At the DFT-PBEsol level, Sc substituting for Nb (site 1 of 2) in Nb3W3C5 in Cm (16.7% Sc) shows a density of states within about 0.4 eV of the Fermi level of 0.362 states/eV per atom.
According to rev-vdW-DF2, a neutral Ge vacancy (site 2 of 2) in Ge2SbGaTe5 in P3m1 (36-atom cell) has a mean outward shift of the defect site's first shell of neighbours of -0.059 Å and a largest shift of a host atom of 0.368 Å.
According to PBE+D3(BJ), a neutral Bi-on-Se antisite (next to 3 Bi and 3 Sb) in BiSb3Se3Te3 in Cm (30-atom cell, from the pure elements) has a defect formation energy of 1.70 eV.
According to PET-OMat-S (machine-learned potential), Sn2SiGe3 in Cm (remark: without LO-TO splitting) has a top optical phonon of 357 cm-1.
According to DFT-r2SCAN, the (110) surface of rock-salt rubidium bromide in Fm-3m (4.8 Å film) has an electron affinity of 1.13 eV.
According to PET-OMat-S (machine-learned potential), Ga3P2As in P3m1 has a volume of 21.8 Å³/atom.
At the DFT-PBE level, the (11-20) surface of ordered Ga0.25Al0.75N in P3m1 (7.9 Å film) shows an ionization energy of 5.64 eV.
According to DFT-r2SCAN, CSi3 in Pm has a density of states within about 0.4 eV of the Fermi level of 0.158 states/eV per atom.
At the PBE+D3(BJ) level, the (11-20) surface of Cs2GeCS in P-6m2 (3.6 Å film) (remark: doubtful: it includes the strain energy of another functional's geometry) shows a surface energy of 0.06 J/m2.
At the DFT-PBE level, the (10-11) surface of Pt2Cu3 in R-3m (6.9 Å film) shows a calculated band gap of 0.00 eV.
At the DFT-PBEsol level, the neutral iron vacancy (VFe) in FeLiP in P4/nmm (24-atom cell, from the pure elements) shows a defect formation energy of 1.67 eV.
According to B3LYP+D4, the (10-10) surface of 2H-CuGaO2 in P63/mmc (12.7 Å film) has an ionization energy of 5.85 eV.
According to DFT-PBEsol, a (001) film of Co (about 14 Å thick, with Fe for the outermost Co) has a density of states within about 0.2 eV of the Fermi level of 1.159 states/eV per atom, a spin polarisation near the Fermi level of -67.54 % and a largest spin moment on one atom of 2.680 μB.
According to DFT-r2SCAN, a bismuth atom occupying a tantalum lattice site (BiTa) in θ-tantalum(III) nitride (1 in 18) has a substitution energy of 7.32 eV.
At the PET-OMat-S (machine-learned potential) level, neutral antisite phosphorus on the cobalt sublattice (PCo) in cobalt triphosphide skutterudite (32-atom cell, Co-rich) shows a defect formation energy of 3.78 eV.
At the DFT-PBEsol level, an oxygen atom occupying a nitrogen lattice site (ON) (3-fold site) in magnesium silicon nitride in R3m (1 in 14) shows a net spin moment of the cell of 1 μB and a largest spin moment on one atom of 0.204 μB.
According to DFT-r2SCAN, the neutral aluminum vacancy (VAl) in ordered Ga0.5Al0.5Sb in C2/m (32-atom cell) has a density of states within about 0.4 eV of the Fermi level of 0.358 states/eV per atom.
At the rigid-ion Morse (force field) level, the (001) surface of SnGeO4 in I41/a (8.2 Å film) shows a surface energy of 0.99 J/m2.
At the DFT-PBEsol level, the (11-20) surface of Si2CGe in R3m (10.0 Å film) shows a density of states within about 0.2 eV of the Fermi level of 0.320 states/eV per atom.
At the DFT (LDA) level, P substituting for S in 2H-MoS2 in P63/mmc (under +1% of biaxial strain in the (0001) plane, 1 in 16) (remark: doubtful: it includes the strain energy of another functional's geometry) shows a substitution energy of 1.68 eV.
At the DFT-HSE06 level, the (11-20) surface of TiRbCsF6 in P3m1 (12.1 Å film) shows an electron affinity of 2.77 eV.
At the DFT-PBE level, the neutral gallium vacancy (VGa) (site 4 of 5) in ordered Ga0.875Al0.125As in Cm (32-atom cell) shows a calculated gap between filled and empty levels of 0.000 eV.
According to MACE-MPA-0 (machine-learned potential), Ga2NbScSb2 in Amm2 has a volume of 20.0 Å³/atom.
At the DFT-PBE level, the (100) surface of ordered CoGe0.5Si0.5 in P21 (13.6 Å film) shows a surface energy of 1.44 J/m2.